DFT results

When Sc-doped antipolar orthorhombic Pbca HfO2 with 6.25% Sc on the cation sites and 1.56% charge-compensating O vacancies on the O sites (epitaxially strained to the (001) plane of the polar phase at +2% biaxial strain, in its own lowest-energy orientation, single Hf30Sc2O63 SQS) is calculated with r2SCAN+rVV10, the cell volume normalised by the number of cation sites is 33.57 Å³ and the mean biaxial stress (tension positive) is 7.2 GPa.
We ran r2SCAN+rVV10 on wurtzite Al0.75Sc0.25N with carbon and oxygen impurities occupying 2.08% and 2.08% of the anion sublattice, respectively (stress-free, single Al36Sc12CN46O special quasirandom structure, collective polarization reversal through the hexagonal-BN-like intermediate) and found that its volume per cation site (TS) is 21.38 Å³, its c/a at the transition state is 1.286 and its theoretical bandgap energy (at the transition state) is 2.0 eV.
When layered hexagonal phase of AlN containing magnesium at 16.7% and germanium at 16.7% of the cation sites, constrained to stay flat (σ = 0, single SQS configuration, Al32Mg8Ge8N48) is calculated with r2SCAN+rVV10, the cell volume normalised by the number of cation sites is 20.28 Å³ and the axial ratio is 1.268.
When wz-AlN:Zn,Ti with 16.7% Zn and 16.7% Ti as percentages of all cation sites ((0001) layer under equibiaxial strain of +3%, one Al32Zn8Ti8N48 special quasi-random cell, domain-wall-free polarity inversion through the h-BN-like layered structure) is calculated with r2SCAN+rVV10, the volume per cation site (TS) is 20.03 Å³, the c/a at the transition state is 1.337 and the theoretical bandgap energy (at the transition state) is 0.3 eV.
When the antipolar Pbca phase of HfO2 with La and P substituted on 3.12% and 3.12% of the cation sites, respectively (σ = 0, single SQS configuration, Hf30LaPO64) is calculated with r2SCAN+rVV10, the cell volume normalised by the number of cation sites is 33.43 Å³.
When layered hexagonal phase of GaN containing strontium at 12.5% and zirconium at 12.5% of the cation sites, constrained to stay flat (σ = 0, single SQS configuration, Ga36Sr6Zr6N48) is calculated with r2SCAN+rVV10, the cell volume normalised by the number of cation sites is 25.05 Å³ and the axial ratio is 1.373.
We ran r2SCAN+rVV10 on Ba- and Nb-codoped o-Hf0.5Zr0.5O2 (Pca2₁), Ba at 6.25% and Nb at 12.5% of the cation sublattice (stress-free, one Hf13Zr13Nb4Ba2O64 SQS, homogeneous ferroelectric reversal, oxygen shifting across the cation planes via the Pbcm phase) and found that its volume per cation site (TS) is 33.85 Å³ and its theoretical bandgap energy (at the transition state) is 3.3 eV.
We ran r2SCAN+rVV10 on polar orthorhombic (Pca21) ZrO2 with uncompensated vacancies on 1.56% of the O sites ((111) film at -2% biaxial strain, Zr32O63 cell, lowest unconstrained path found for polarization reversal in 32 formula units) and found that its volume per cation site (TS) is 33.23 Å³ and its theoretical bandgap energy (at the transition state) is 1.9 eV.